L11 PtCu (R$\bar{3}$m), -0.5% uniaxial strain parallel to [11$\bar{2}$0] | DFT (r2SCAN) | volume per atom: 14 A^3/atom